{"formula": "adsorbed Cl monomer on clean θ-TaN(0001) (Ta-terminated)", "xc": "r2SCAN+rVV10", "remark": "not checked against measurements; the program warned about an electronic state; the slab's magnetism may be an artefact", "adatom adsorption energy, E_ads = E(slab+atom) − E(slab) − E(atom) [eV]": -5.283}
{"formula": "an α-In2Se3-type monolayer of AlGaSe3 (Se-Al-Se-Ga-Se from the bottom)", "case": "the polar form is the one with its fourfold metal below, in the reversed form with its fourfold metal above, on the polar form's lattice", "xc": "HSE06 on r2SCAN+rVV10 geometries", "remark": "not checked against measurements", "calculated energy gap [eV]": 2.03}
{"formula": "reaction SiClF3* → SiF3* + Cl* on Si-terminated ZrSi2(021) (axes c < a < b)", "xc": "RPBE//rev-vdW-DF2", "remark": "not checked against measurements", "reaction energy with each species adsorbed separately [eV]": -0.99}
{"formula": "2H-stacked MoS2 (P63/mmc) in which rhenium substitutes for 4.17% of the molybdenum atoms (impurity density 7.7×10²⁰ cm⁻³)", "case": "layered bulk, neutral dopants in a periodic supercell, undoped r2SCAN+rVV10 lattice parameters, without SOC", "xc": "r2SCAN on r2SCAN+rVV10 geometries", "remark": "the same calculation in HSE06 missed its lab check", "rigid-band conductivity effective mass of the pure host at the same free-electron density [m_0]": 0.710, "bare plasma frequency ωp of the pristine host under rigid-band n-type doping to the same carrier density [eV]": 1.22}
{"formula": "tantalum carbide", "sg": "Fm-3m, #225", "case": "unsupported 0.39-nm-thick nanosheet with (111) faces, made, atomic layers: 3, termination: Ta on both faces", "xc": "DFT (r2SCAN)", "relaxed interlayer spacing d_1,2 (layers numbered from the top) [angstrom]": 1.186, "relaxed interlayer spacing d_2,3 (layers numbered from the top) [angstrom]": 1.186}
{"formula": "bare CoSi2(111), ending in a Si-Co-Si trilayer", "case": "surface Si atom (bonded to 3 Co, and to O of the adsorbate; 0.3 Å above the adsorbate-free surface's top heavy atom) beside intact adsorbed RuO4, coverage 0.91 per nm²", "xc": "RPBE ΔSCF on r2SCAN+rVV10 geometries", "remark": "its lab check passed, but had no case like this; partly dissociated, with a bond stretched by over 18%; may be in another magnetic state; at best metastable, as a reacted form is lower; a bond of the surface opens", "Si 2p3/2 BE (vs. EF, one-point calibration to experiment) [eV]": 99.34, "XPS chemical shift of Si 2p3/2 from the substrate component [eV]": -0.16}
{"formula": "amorphous InGaZnO_x (In/Ga/Zn molar ratio 3/1/1)", "case": "O atom (neighbours Zn at 1.93 Å (which has 4 O), In at 2.10 Å (5 O), In at 2.18 Å (6 O), In at 2.22 Å (6 O)), pristine structure from quench run 5", "xc": "HSE06 ΔSCF on r2SCAN geometries", "remark": "not checked against measurements; a learned potential made the glass", "O 1s core-level binding energy shift relative to the O average in the defect-free film [eV]": 0.25}
{"formula": "the reaction Rh(PF3)* → Rh* + PF3* on Rh(100)", "xc": "harmonic transition-state theory on optB88-vdW//rev-vdW-DF2", "remark": "the same calculation in rev-vdW-DF2 missed its lab check on barriers; the saddle is mainly another motion than the bond's breaking", "log10 of the reverse rate coefficient in s⁻¹ per surface site at 300 °C, for unit coverages of the reacting species": 10.6}